Computed values

amorphous Hf79La21 oxide by r2SCAN with HSE06's shift (remark: a learned potential made the glass) → calculated Tauc optical gap 5.50 eV, refractive index at 633 nm 2.083
amorphous Hf0.42Al0.29Zr0.2La0.09O1.68N0.09 by r2SCAN with HSE06's shift (remark: a learned potential made the glass) → calculated Tauc optical gap 4.71 eV, refractive index at 633 nm 2.041
amorphous Si63Al23Zr14 oxynitride with 32% N by r2SCAN with HSE06's shift (remark: a learned potential made the glass) → calculated Tauc optical gap 4.45 eV, refractive index at 633 nm 1.803
amorphous Ge30Si12As28Se30 (at.%) by r2SCAN with HSE06's shift (remark: a learned potential made the glass; this method failed a lab check: Tauc gap, between like materials) → calculated Tauc optical gap 0.907 eV